DFT results

Within PBE0-D3(BJ)//ωB97X-D3(BJ), the gas-phase protolysis ZrH2Cl2 + H2 → ZrH3Cl + HCl (remark: the same calculation in ωB97M-V missed its lab check on transition metals' reaction enthalpies) is found to have a heat of reaction ΔH at 298 K of 206.5 kJ/mol.
Within transition-state theory on r²SCAN+rVV10, one H2O molecule in As<sub>2</sub>Se<sub>3</sub> (amorphous) (remark: not checked against measurements; a learned potential made the glass; uncertain by an order of magnitude or more; a real film may be far more permeable; in some cells one of the path's saddles is unconfirmed, so the barrier may be too low, or a lower path may be missing) is found to have a median log10 gas permeability over 5 cells (mol·m⁻¹·s⁻¹·Pa⁻¹, dilute limit, 200 °C) of -18.9 and a median log10 gas permeability over 5 cells (mol·m⁻¹·s⁻¹·Pa⁻¹, dilute limit, 400 °C) of -17.8.